Q: What does DFT-r2SCAN give for Al migration by the vacancy mechanism in MoP in P-6m2 (on Mo's site, paired with a vacancy of Mo) (remark: a structure wasn't relaxed in its final electronic state)?
A: The net atomic charge of Al from Bader analysis, lowest-energy state is 2.12 e, the local magnetic moment on Al in the most stable configuration is 0.0 μB, the defect-induced volume change upon relaxation, lowest-energy state is 0.5 Å^3, the minimum Al-P distance in the ground state is 2.50 Å and the minimum Al-Mo distance in the ground state is 3.13 Å.

Task: estimate the DFT-r2SCAN result for an Al atom dissolved interstitially in amorphous LaAlO₃ (q = +3, mean over supercells) (remark: a learned potential made the glass).
Answer: Bader charge of Al in the initial state of the migration 2.56 e, total magnetisation at the starting point of the migration path 0 μB, distance from Al to its nearest atom at the start of migration 1.72 Å and E_strain(IS) of the amorphous host, migration 7.14 eV

Q: What does r²SCAN on r²SCAN+rVV10 geometries give for an Al atom (bonded to 2 C and Cl, and to 3 Ir of the surface) of intact adsorbed AlMe2Cl on bare (111)-oriented iridium surface (θ = 0.98 nm⁻²) (remark: partly dissociated, with a bond stretched by over 18%)?
A: The atoms-in-molecules (AIM) charge on Al in the ground state is 2.23 e, the atoms-in-molecules (AIM) charge on Al with the core vacancy present and its charge counted is 1.82 e and the adsorbate's uptake of Bader electrons in response to core ionisation (overstates the charge transfer) is 1.15.

Task: estimate the DFT-r2SCAN result for an added Al atom (bonded to 5 O at 1.84 to 2.02 Å and 1 N at 2.04 Å; 2.0 Å into the amorphous Al2O3 from the electrode's outer plane) at Al on Ti's site (2.0 Å into the amorphous Al2O3 from the electrode's outer plane) in a stack of a-Al₂O₃ between two TiN(001) contacts (5.2 extra O/nm²) (remark: one small model of the interface; the stack has a lower, rebuilt form; includes a wider rearrangement of the stack; atoms move off their sites).
Answer: aluminum net charge from Bader partitioning of the ground-state density 2.59 e and increase in electron population on the core-hole atom from states within about 1 eV of the Fermi energy 0.00